Calculated properties

At the r²SCAN+rVV10 level, the etch step *Ti + *OH + HI(g) → *Ti-I + H2O(g) (HI turning OH into H2O) on hydroxylated anatase TiO2(001), with 4.7 terminal OH per nm² (1.28 nm² cell) shows a bond length of the newly formed Ti–I bond in the product state of 2.75 Å.